TaSi2 on InAs(001) was studied in r²SCAN with HSE06 band edges (remark: this method failed a lab check: a barrier's change between two contacts on one III–V crystal; this method failed a lab check: a barrier's change between two nitrides or other such compounds on Si or Ge), where its Schottky barrier height for electrons equals -0.408 eV and its Schottky barrier height for holes equals 0.657 eV. Within r²SCAN+rVV10 with HSE06 band edges, Nb(110) on NaTaO3(001) (orthorhombic perovskite structure) is found to have a Schottky barrier height for electrons of 0.0640 eV.